Computed values

| formula | case | method | remark | result |
|---|---|---|---|---|
| amorphous GeSe | reaction Ge-Ge + NH3 → Ge-NH2 + H-Ge of one molecule with one Ge-Ge bond, at one 2.5 Å bond picked for a low transition state and for a low product, with the attacked Ge bonded to 3 Se and 1 Ge, and the leaving Ge to 4 Ge at angles of 82°, 107° and 112° to the bond | r2SCAN on r2SCAN+rVV10 geometries | the same calculation in r2SCAN+rVV10 missed its lab check on reaction energies; a learned potential made the glass | ΔE_rxn (vs. free molecule + empty glass, negative = favourable) 0.61 eV |
| the reaction CH3CH2I* → C2H5* + I* on Mo(110) precovered with 2.7 CH2CHCH2 per nm² | 1.12 nm² cell | r2SCAN+rVV10//rev-vdW-DF2 | not checked against measurements | reaction energy with each species adsorbed separately -2.25 eV |
| CH3OH* → CH2OH* + H* on Cp-precovered Ru(0001) (1.9 Cp/nm²) | 1.59 nm² cell | r2SCAN+rVV10//rev-vdW-DF2 | not checked against measurements | reaction energy with each species adsorbed separately -0.28 eV |
| a-In2O3 | reaction In-O + HBr → In-Br + H-O of one molecule with one In-O bond, at one 2.24 Å bond picked as typical, with the attacked In bonded to 6 O, and the leaving O to 4 In at angles of 90°, 110° and 167° to the bond | r2SCAN on r2SCAN+rVV10 geometries | the same calculation in r2SCAN+rVV10 missed its lab check on reaction energies; a learned potential made the glass; other bonds change too; the search is unsure in glasses with a metal; the molecule falls apart with no barrier; the energy may include a settling of the glass | ΔE_rxn (vs. free molecule + empty glass, negative = favourable) 1.92 eV |